Relaxed structures from a DFT study of Ge on Hf's site near the interface of monoclinic HfO2(001) on amorphous SiO2

They can include metastable forms and reference structures, such as a clean host or a free molecule. Learned potentials proposed many of the starting structures, and made any amorphous part.

A periodic cell (GeHf99O356Si78, charge -1, net moment 1 μB), relaxed in HSE06:
534
Lattice="11.5873 11.5557 0 -11.3424 11.5557 0 0 0 26.6217" pbc="T T T"
O 0.507 4.041 0.049
O -0.984 1.814 0.101
O 1.012 6.668 0.077
O 7.94 8.832 0.11
O -3.541 8.867 0.122
O -8.023 11.306 0.079
O 3.442 11.293 0.084
O -0.848 13.383 0.104
O 0.649 15.631 0.054
O 2.991 20.192 0.086
O 2.938 8.547 0.19
O 1.295 18.283 0.207
O -5.163 15.644 0.283
O 6.282 15.709 0.311
O -1.833 5.295 0.53
O 0.631 9.254 0.5
O -8.572 13.833 0.5
O 2.908 13.838 0.517
O -1.709 16.851 0.524
O 0.703 20.859 0.513
O 5.597 6.892 0.628
O -3.885 11.823 0.605
O -6.003 7.03 0.749
Hf -5.77 11.4 0.659
Hf 5.642 11.38 0.723
O 7.549 11.781 0.669
Ge 3.838 6.607 0.763
Hf 3.681 18.343 0.94
Hf -1.427 9.003 0.96
Hf -1.358 20.569 0.974
Hf 0.773 2.232 1.216
Hf -3.701 4.495 1.25
Hf 0.909 13.774 1.225
Hf -3.593 16.042 1.246
Hf -2.22 12.345 1.406
Hf 9.224 12.342 1.409
Hf -6.614 14.731 1.369
Hf 4.855 14.753 1.391
Hf -9.066 10.098 1.549
Hf 0.166 5.604 1.565
Hf 2.405 10.043 1.577
Hf 0.25 17.137 1.585
O 3.656 4.9 1.681
Hf -4.635 8.003 1.679
Hf 6.812 7.959 1.67
O -10.158 11.863 1.774
O 1.318 11.871 1.786
O -3.025 14.248 1.82
O 8.426 14.242 1.815
O 3.741 16.468 1.76
O -5.624 9.737 1.881
O 5.828 9.679 1.878
O -0.839 7.35 2.002
O -0.72 18.905 2.003
O -1.357 10.699 2.397
O 10.118 10.688 2.397
O -5.873 12.994 2.357
O 5.616 13.037 2.375
O 0.919 3.767 2.531
O -3.73 6.174 2.463
O 1.033 15.328 2.542
O -3.589 17.713 2.482
O -8.185 8.356 2.563
O -0.648 1.748 2.738
O -2.845 8.667 2.724
O 8.605 8.661 2.716
O 3.917 11.024 2.732
O -0.529 13.308 2.737
O 3.218 8.527 2.752
O -7.625 10.966 2.785
O -5.042 15.575 2.817
O 6.428 15.589 2.831
O 1.789 17.826 2.826
O 1.591 6.259 2.899
O -1.157 5.11 3.22
O -7.801 14.423 3.198
O 3.665 14.416 3.226
O -1.013 16.672 3.232
O 1.146 9.737 3.256
O -3.21 12.116 3.28
O 8.277 12.124 3.303
O 1.365 21.294 3.272
O -5.585 7.589 3.489
O 5.859 7.563 3.465
Hf -11.132 11.562 3.647
Hf 0.334 11.554 3.643
Hf 2.625 4.655 3.657
Hf -1.96 6.964 3.702
Hf 4.815 9.346 3.746
Hf -6.634 9.357 3.74
Hf -4.197 13.849 3.682
Hf 7.269 13.856 3.688
Hf 2.743 16.178 3.692
Hf -1.853 18.521 3.707
Hf -7.377 12.626 4.013
Hf 4.099 12.616 4.024
Hf -0.6 3.372 4.14
Hf 1.778 7.944 4.141
Hf -2.799 10.3 4.093
Hf 8.662 10.3 4.098
Hf 1.888 19.49 4.127
Hf -5.148 5.7 4.171
Hf -0.482 14.906 4.155
Hf -5.036 17.243 4.172
O 2.063 12.34 4.414
O -9.41 12.358 4.401
O -2.605 3.048 4.51
O 4.32 5.382 4.49
O -4.815 10.035 4.454
O 6.665 10.036 4.462
O -2.487 14.595 4.511
O 4.443 16.951 4.482
O -0.256 7.572 4.58
O -0.118 19.119 4.566
O 10.545 10.558 5.046
O -5.487 12.879 5.029
O 5.987 12.876 5.041
O 1.314 3.659 5.088
O -3.251 5.938 5.12
O -0.934 10.568 5.054
O 1.429 15.2 5.102
O -3.126 17.489 5.122
O 3.672 8.237 5.23
O -7.825 8.258 5.156
O -0.309 1.474 5.336
O -7.09 10.728 5.345
O 4.369 10.728 5.343
O -0.187 13.033 5.342
O 2.078 6.093 5.439
O -2.522 8.397 5.381
O -4.737 15.336 5.385
O 6.728 15.339 5.388
O 2.189 17.637 5.416
O -2.389 19.942 5.373
O 1.363 8.998 5.92
O -3.192 11.313 5.921
O 8.284 11.298 5.933
O -7.748 13.615 5.888
O 3.719 13.614 5.904
O 1.485 20.531 5.919
O -0.961 4.392 5.955
O -5.509 6.604 6.049
O 5.963 6.595 6.05
O -0.844 15.943 5.958
Hf 1.594 1.753 6.27
Hf -2.976 4.063 6.338
Hf -0.613 8.629 6.336
Hf -5.184 10.97 6.284
Hf 6.284 10.963 6.284
Hf 1.721 13.293 6.278
Hf -2.86 15.617 6.341
Hf -0.489 20.181 6.337
Hf 3.932 6.369 6.383
Hf 4.053 17.919 6.371
Hf -8.359 9.664 6.737
Hf -1.441 11.979 6.705
Hf 10.03 11.982 6.704
Hf -6.029 14.314 6.71
Hf 5.442 14.312 6.714
Hf 0.781 5.076 6.777
Hf -3.763 7.356 6.786
Hf 3.113 9.654 6.756
Hf 0.896 16.623 6.783
Hf -3.642 18.906 6.788
O -9.329 11.456 7.035
O -4.751 9.132 7.103
O 6.715 9.126 7.107
O 2.144 11.453 7.051
O -2.371 13.798 7.135
O 9.094 13.797 7.132
O 4.491 16.096 7.144
O 4.376 4.537 7.154
O -0.145 6.866 7.242
O -0.028 18.415 7.235
O -0.589 10.288 7.649
O -0.463 21.84 7.642
O 1.651 3.363 7.707
O -5.137 12.613 7.655
O 6.332 12.609 7.659
O 1.774 14.915 7.713
O -2.892 5.663 7.77
O -7.466 7.966 7.764
O 4.002 7.958 7.804
O -2.769 17.215 7.772
O 0.105 1.298 7.947
O -6.681 10.525 7.929
O 4.79 10.521 7.933
O -2.11 8.197 8.038
O 0.226 12.849 7.951
O -4.319 15.185 7.993
O 7.148 15.186 7.993
O 2.573 17.477 8.038
O -1.984 19.753 8.035
O 2.452 5.918 8.052
O 2.005 9.302 8.514
O -2.521 11.64 8.517
O 8.954 11.644 8.52
O -7.069 13.985 8.533
O 4.405 13.991 8.54
O 2.132 20.865 8.505
O -0.309 4.713 8.617
O -0.186 16.266 8.619
O -4.801 7.039 8.68
O 6.669 7.036 8.684
Hf -5.796 8.811 8.932
Hf 5.672 8.808 8.941
Hf -10.376 11.12 8.866
Hf 1.089 11.116 8.872
Hf -3.431 13.43 8.896
Hf 8.035 13.432 8.896
Hf 3.327 4.21 8.97
Hf 3.446 15.766 8.967
Hf -1.227 6.517 9.063
Hf -1.109 18.07 9.062
Hf -6.638 12.156 9.278
Hf 4.828 12.155 9.281
Hf 0.16 2.901 9.366
Hf -4.362 5.21 9.428
Hf -2.085 9.838 9.354
Hf 9.38 9.839 9.352
Hf 0.283 14.451 9.369
Hf -4.24 16.762 9.432
Hf 2.613 19.115 9.444
Hf 2.496 7.555 9.46
O -4.072 9.537 9.73
O 7.397 9.538 9.733
O -8.635 11.815 9.664
O 2.832 11.812 9.669
O -1.826 2.444 9.869
O 0.53 7.104 9.931
O -1.704 13.995 9.871
O -6.244 16.45 9.868
O 5.22 16.453 9.86
O 0.652 18.664 9.919
O -0.209 10.135 10.206
O -0.085 21.693 10.198
O 2.019 3.184 10.304
O -4.756 12.401 10.252
O 6.712 12.401 10.253
O 2.143 14.737 10.305
O -2.504 5.382 10.398
O -7.041 7.74 10.388
O 4.432 7.74 10.408
O -2.38 16.933 10.396
O 0.467 0.996 10.545
O -6.325 10.231 10.51
O 5.142 10.231 10.515
O -4.005 14.848 10.53
O 7.46 14.85 10.529
O 2.838 5.602 10.642
O 0.59 12.549 10.55
O 2.956 17.157 10.632
O -1.769 7.913 10.738
O -1.646 19.466 10.735
O 2.113 8.835 11.115
O -2.495 10.954 11.138
O 8.972 10.953 11.138
O -7.024 13.182 11.064
O 4.443 13.178 11.067
O 2.232 20.391 11.104
O -0.211 3.876 11.253
O -0.089 15.428 11.253
O -4.749 6.125 11.52
Hf -9.02 12.768 11.518
Hf 2.447 12.764 11.522
O -4.623 17.676 11.524
Hf -2.246 3.632 11.581
Hf 4.715 5.926 11.628
Hf -4.401 10.457 11.599
Hf 7.066 10.458 11.602
Hf -2.124 15.183 11.581
Hf 4.834 17.483 11.618
Hf 0.117 8.25 11.713
Hf 0.239 19.805 11.706
Hf -0.708 11.531 11.831
Hf 10.758 11.534 11.825
Hf -5.213 13.757 11.789
Hf 6.254 13.757 11.788
Hf -7.614 9.468 11.892
Hf 3.856 9.465 11.901
Hf 1.555 4.594 12.028
Hf 1.678 16.147 12.024
O -8.443 11.143 12.342
O 3.024 11.142 12.35
Hf -3.05 7.033 12.383
O -3.937 8.761 12.379
O 7.53 8.761 12.381
Hf -2.927 18.588 12.386
O -6.33 15.413 12.493
O 5.133 15.413 12.487
O 1.465 6.871 12.577
O 1.585 18.427 12.567
O -0.45 9.837 12.715
O -0.322 21.393 12.706
O 2.542 2.892 12.844
O -1.708 13.202 12.8
O 9.759 13.204 12.796
O 2.664 14.446 12.843
O -4.142 12.228 12.878
O 7.326 12.229 12.876
O -7.463 7.713 12.997
O 4.006 7.711 13.008
O -3.728 14.627 13.038
O 7.738 14.628 13.037
O -2.114 4.942 13.089
O -6.01 10.507 13.084
O 5.458 10.506 13.088
O -1.991 16.498 13.085
O -0.977 7.068 13.181
O -10.654 12.206 13.153
O 0.807 12.203 13.16
O -0.855 18.624 13.182
O 3.29 5.388 13.275
O 3.411 16.946 13.265
Si -7.346 14.663 13.54
Si 4.12 14.663 13.536
Si 2.719 6.879 13.592
O -6.565 13.156 13.597
O 4.902 13.156 13.599
Si -3.097 13.26 13.642
Si 8.371 13.262 13.639
Si 2.839 18.436 13.582
O 0.474 4.776 13.654
O 0.599 16.333 13.65
Si -0.877 5.578 13.938
Si -0.753 17.132 13.934
Si -6.313 11.609 14.229
Si 5.153 11.61 14.232
O 1.6 9.816 14.273
O 1.721 21.37 14.267
O -3.385 6.93 14.368
O -3.263 18.482 14.371
Si -10.647 11.272 14.46
Si 0.818 11.272 14.47
O 2.306 7.399 15.07
O -0.681 11.006 15.08
O 10.779 11.008 15.057
O -7.548 11.058 15.069
O 3.922 11.058 15.078
O -7.451 15.065 15.056
O 4.016 15.072 15.05
O 2.423 18.954 15.061
O -3.153 13.236 15.266
O 8.318 13.239 15.263
O -5.214 11.804 15.384
O 6.257 11.807 15.382
O -1.051 5.372 15.541
Si 1.617 8.791 15.539
O -0.933 16.919 15.534
Si 1.736 20.346 15.534
O -2.498 9.097 15.592
O 8.964 9.098 15.582
O -9.842 11.948 15.717
O 1.629 11.954 15.72
Si -3.236 7.648 15.782
Si -3.109 19.202 15.783
O 0.074 8.632 15.965
Si -1.105 9.758 16.032
O 0.194 20.196 15.965
Si -0.987 21.321 16.017
Si -4.458 12.938 16.232
Si 7.011 12.943 16.227
Si -8.572 11.118 16.296
Si 2.896 11.122 16.303
O -4.695 7.841 16.427
O 6.778 7.835 16.437
O -5.349 14.29 16.444
O 6.119 14.295 16.435
Si -6.744 15.132 16.491
Si 4.724 15.136 16.484
O -9.004 9.588 16.673
O 2.459 9.592 16.68
O 4.763 5.152 16.784
O 4.889 16.711 16.777
O -2.441 6.864 16.988
O -2.302 18.426 16.986
Si -1.208 5.83 17.079
Si -1.079 17.381 17.072
O -1.204 10.295 17.536
O 10.249 10.326 17.511
O -7.82 14.516 17.513
O 3.649 14.517 17.506
O 0.147 6.555 17.581
O -7.942 11.871 17.564
O 3.525 11.873 17.573
O 0.288 18.093 17.564
O -6.887 7.702 17.67
O 4.573 7.706 17.654
O -4.135 12.325 17.691
O 7.331 12.331 17.687
Si -5.375 8.305 17.797
Si 6.083 8.311 17.794
Si 4.193 6.149 17.93
O -5.132 9.889 17.882
O 6.324 9.896 17.87
Si 4.327 17.697 17.936
O 2.615 6.001 18.129
O 2.75 17.541 18.144
O -1.441 4.664 18.225
O -1.317 16.218 18.219
Si -8.272 13.239 18.371
Si 3.2 13.246 18.375
O 1.499 1.705 18.702
Si -4.423 11.079 18.716
Si 7.036 11.083 18.706
O 1.629 13.27 18.711
Si 1.197 6.371 18.785
Si 1.325 17.916 18.779
Si -1.387 10.582 19.098
Si 10.068 10.589 19.077
O -4.806 7.683 19.195
O 6.637 7.7 19.203
O 4.965 5.664 19.261
O 5.111 17.201 19.255
O -2.987 10.695 19.378
O 8.47 10.692 19.366
O -0.593 11.934 19.458
O 10.861 11.935 19.458
O 1.323 7.722 19.639
O 1.445 19.274 19.623
Si -0.751 4.377 19.697
O 0.654 5.183 19.734
O -7.368 13.275 19.69
O 4.111 13.291 19.689
Si -0.633 15.93 19.694
O 0.77 16.739 19.735
Si 0.389 1.466 19.86
O -5.509 11.386 19.868
O 5.956 11.392 19.861
Si 0.517 13.024 19.866
O -0.593 20.945 19.928
O -0.436 2.834 20.007
O -0.708 9.396 19.973
O -0.315 14.389 20.01
Si -5.321 6.421 20.062
Si 6.124 6.435 20.067
O -4.083 5.443 20.334
O -3.979 17.01 20.326
Si 0.743 8.919 20.529
O -9.643 10.12 20.456
O 1.833 10.126 20.466
Si 0.851 20.472 20.5
Si -6.52 12.338 20.683
Si 4.955 12.348 20.682
O -1.673 4.859 20.936
O -1.565 16.416 20.925
O -10.15 12.55 21.205
O 1.32 12.555 21.212
O -6.012 6.816 21.481
O 5.44 6.822 21.492
O 3.818 11.552 21.55
O -5.506 13.275 21.503
O 5.974 13.273 21.509
Si -3.138 5.008 21.569
Si -9.262 11.229 21.589
Si 2.216 11.237 21.597
O -7.658 11.538 21.552
Si -3.029 16.574 21.556
O 5.354 15.746 21.991
O -6.13 15.752 21.984
O 0.676 20.028 22.05
O 0.605 8.471 22.081
O 7.875 15.144 22.163
O -3.606 15.155 22.151
Si -5.106 14.559 22.372
Si 6.374 14.552 22.385
Si 5.02 5.695 22.576
Si 5.15 17.25 22.568
O -3.178 6.186 22.699
O -3.061 17.756 22.683
O -9.747 10.596 23.02
O 1.755 10.609 23.033
O 3.531 5.806 23.124
O 3.656 17.364 23.102
Si 0.815 9.317 23.448
Si 0.864 20.882 23.41
O -5.475 5.838 23.854
O -5.306 14.025 23.893
O 6.175 14.016 23.907
O -5.343 17.382 23.853
O -0.574 21.365 23.937
Si -4.076 6.596 24.004
O -0.627 9.79 23.978
Si -3.956 18.165 23.993
O -4.345 8.158 24.265
O 7.099 8.167 24.262
O -1.19 12.231 24.326
O 10.24 12.245 24.327
O -0.231 2.969 24.411
O 1.694 4.673 24.381
O -0.111 14.526 24.419
O 1.827 16.213 24.361
O -3.143 10.379 24.486
O 8.269 10.399 24.493
Si 3.204 5.155 24.581
O 1.441 8.417 24.623
O -7.833 12.975 24.576
O 3.652 12.97 24.597
Si 3.335 16.712 24.56
O 1.447 19.959 24.598
O -0.792 5.47 24.748
Si -1.619 10.737 24.805
Si 9.796 10.755 24.797
O -0.631 17.042 24.758
Si -6.555 13.967 24.895
Si 4.926 13.968 24.912
O 4.26 15.429 24.928
O -7.216 15.428 24.954
Si 0.31 4.348 25.073
Si 0.451 15.898 25.069
Si -0.383 1.599 25.205
Si -0.246 13.153 25.211
O -3.338 5.992 25.313
Si -4.173 9.412 25.294
Si 7.263 9.412 25.308
O -3.189 17.576 25.292
O 3.461 6.238 25.694
O -5.505 10.214 25.682
O 5.939 10.2 25.735
O -10.227 12.604 25.662
O 1.254 12.626 25.681
O 3.567 17.76 25.706
Si -1.793 6.202 25.78
Si -1.655 17.761 25.774
O -1.412 7.729 25.987
Si -8.594 12.631 25.972
Si 2.888 12.628 25.991
O -1.198 19.266 26.006
Si 1.473 8.136 26.224
Si 1.491 19.764 26.197
O 9.961 10.749 26.411
O -1.464 10.755 26.421
O -6.148 13.351 26.352
O 5.33 13.374 26.382
